When a (11-20) slab of InGaNAs (about 7 Å thick (on the ordered crystal's own axes)) is calculated with DFT (r2SCAN), the calculated VBM–CBM gap is 0.23 eV.
When TiPdGe (P-62m) is calculated with DFT (PBE), the mean density of states in a window of roughly ±0.2 eV centred on E_F is 0.493 states/eV per atom.